When CsRbLi$_4$AsP [Pmm2] is calculated with DD-RSH-CAM, the theoretical min. direct gap is 1.813 eV.
When the Ca-Pd-Au compound CaPd$_2$Au$_4$ [I4/mmm] is calculated with r2SCAN, the mean density of states in a window of roughly ±0.2 eV centred on E$_F$ is 0.326 states/eV per atom.
We ran r2SCAN on Sc$_4$Ga$_3$N$_7$ (scandium gallium nitride) [R3m] (lattice fixed to that of Sc$_4$In$_3$N$_7$) and found that its mean nearest-neighbour (NN) spacing is 2.274 Å and its mean Ga-site bond distance (CN = 6) is 2.253 Å.
When KBaP [F-43m] is calculated with PET-OMat-S (machine-learned potential) (remark: without LO-TO splitting), the highest optical phonon frequency at Γ is 165 cm⁻¹.
We ran SevenNet-0+D3(BJ) (machine-learned potential) on ScBiSb$_2$Se$_2$Te$_4$ [Pm] and found that its volume is 29.4 Å^3/atom.
We ran LDA on GeSi2C2Sn [P3m1] and found that its mean density of states in a window of roughly ±0.2 eV centred on E$_F$ is 0.143 states/eV per atom.
When the Zr-Pd-Ag compound Zr$_4$PdAg [I422] is calculated with HSE06, the mean density of states in a window of roughly ±0.2 eV centred on E$_F$ is 0.773 states/eV per atom, the stiffness matrix element C11 is 148.7 GPa, the stiffness matrix element C12 is 121.0 GPa, the stiffness matrix element C13 is 95.74 GPa, the stiffness matrix element C33 is 161.2 GPa and the stiffness matrix element C44 is 16.62 GPa.
We ran HISS on Cd$_3$Zn$_2$SSe$_4$ [R3m] and found that its theoretical min. direct gap is 2.091 eV and its hole effective mass (harmonic mean over directions) is 0.401 m0.
We ran PET-OMat-S (machine-learned potential) on the Ti-Pt-Cu compound TiPtCu$_4$ [F$\bar{4}$3m] and found that its volume is 13.0 Å^3/atom.
When YLiO$_2$ (yttrium lithium oxide) [R$\bar{3}$m] is calculated with MACE-MPA-0 (machine-learned potential), the ΔH$_f$ is -2.97 eV atom⁻¹.
When Cu$_3$PS$_4$ [P$\bar{4}$3m] (lattice fixed to that of Cu$_3$PSe$_4$) is calculated with r2SCAN, the mean nearest-neighbour (NN) spacing is 2.274 Å and the mean S-site bond distance (CN = 4) is 2.375 Å.
When RbSc$_2$Cl$_7$ (rubidium scandium chloride) [Cmmm] (biaxially strained by -3% in the (001) plane) is calculated with r2SCAN, the unit-cell edge length a is 7.832 Å, the unit-cell edge length b is 12.73 Å, the length of lattice vector c is 5.040 Å, the density is 2.799 g/cm^3, the mean nearest-neighbour (NN) spacing is 2.622 Å and the minimum first-shell coordination distance d$_{min}$ of Rb is 3.411 Å.